{"compound": "Cu", "space_group": "Fm-3m, no. 225", "system": "W-S complex formed by replacing two Cu atoms with one W and one S, 108-site supercell, 4.55 Å apart, on lattice sites 4.37 Å apart, sharing 2 host neighbours", "method": "r2SCAN meta-GGA", "remark": "this method missed its lab check on indium's pairs in Cu and Ag; the interaction reaches far, so further shells and periodic images may matter", "pair binding energy (positive when binding is favorable) [eV]": 0.082}